Compound	Space group	Theory	Result
Pd4Pt	I4/m	r2SCAN	Fermi-level density of states 1.29 per eV per atom
Ga4LaPt2Rh	R-3m	r2SCAN	reflectivity (450 nm) 44 %; reflectivity (550 nm) 47 %; reflectivity (633 nm) 49 %; reflectivity (650 nm) 51 %
ordered Na2Ba0.25Sr0.75	P3m1	r2SCAN	number of electrons in occupied 5p states per Ba atom 6.0; barium 5p band centre (filled states only, Fermi level at zero) -15.00 eV
Co2MoSi	P4/mmm	r2SCAN	ρλ along the worst axis 17.1 ×10⁻¹⁶ Ω m²; spin polarization P of the electric current 13 %
Ag2AlSc2	Cmmm	r2SCAN	average volume per atom 19.3 Å³/atom
Ca2GaNSr	P4/mmm	r²SCAN+rVV10	reflectivity (450 nm) 27 %; reflectivity (550 nm) 26 %; reflectivity (633 nm) 25 %; reflectivity (650 nm) 25 %
C18H12O14Y2	P-1	r²SCAN+rVV10	elastic stiffness constant C24 6.6 GPa; elastic stiffness constant C25 -8.9 GPa; elastic stiffness constant C26 -10.5 GPa; elastic stiffness constant C34 21.3 GPa; elastic stiffness constant C35 -12.2 GPa; elastic stiffness constant C36 5.7 GPa
C13H10ClN3OS	P-1	r²SCAN+rVV10	ΔE_f -0.08 eV per atom
BPd2RhSr	P4/mmm	r2SCAN	ε″ (interband, 0.5 eV) 10; ε″ (interband, 0.75 eV) 16; ε″ (interband, 1 eV) 22; ε″ (interband, 1.25 eV) 30; ε″ (interband, 1.5 eV) 31; ε″ (interband, 2 eV) 25
B2MgO6Ra2	R-3m	r²SCAN shifted to the HSE06 gap	refractive index for 589 nm light polarised normal to the c axis 1.84; refractive index for 589 nm light polarised parallel to the c-axis 1.77
Y7NiS5	Cmcm	r2SCAN	average volume per atom 22.3 Å³/atom
Ge6La2Rh	P-3m1	r2SCAN	ΔE_f -0.59 eV per atom
Sr2CoCmO6	P-1	r²SCAN+U	density ρ 7.10 g/cc; net magnetic moment 0.00 μB per formula unit; ΔH_f (incl. SOC) -2.548 eV per atom
Ge2La3Zn	Pnma	r2SCAN	principal EFG component V_zz at the Zn site 0.42 ×10²¹ V/m²; η_Q(Zn) 0.01; Zn quadrupolar coupling magnitude 1.25 MHz; highest nuclear quadrupole resonance frequency of zinc 0.375 MHz
InLaOP	R-3m	r²SCAN shifted to the HSE06 gap	static refractive index n(0) 2.86; electronic contribution to the dielectric constant 8.17; n(589 nm) 3.23; zero-frequency electronic birefringence Δn(0) 0.142; birefringence (λ = 589 nm) 0.355; photon energy at which the direct absorption coefficient reaches 1 μm⁻¹ 2.46 eV
Bi2ClO4Yb	P4/mmm	r²SCAN shifted to the HSE06 gap	refractive index for 589 nm light polarised normal to the c axis 2.23; refractive index for 589 nm light polarised parallel to the c-axis 2.15